As5BGa4 (#82), Se atom occupying an As lattice site (SeAs) (next to 4 Ga), 1/15 substitution
functional: TM
calculated maximum gap around the Fermi energy: 1.106 eV
calculated energy gap between occupied and unoccupied states: 0.000 eV

cadmium germanium phosphide chalcopyrite, Co atom occupying a Cd lattice site (CoCd), 1/10 substitution
functional: HISS
calculated maximum gap around the Fermi energy: 2.072 eV
calculated energy gap between occupied and unoccupied states: 2.072 eV
net spin magnetization integrated over the cell: 3 μB
largest local spin magnetic moment μ_spin: 2.573 μB
lab value: undoped CdGeP2 (chalcopyrite, I-42d): band gap 1.8 eV (298 K)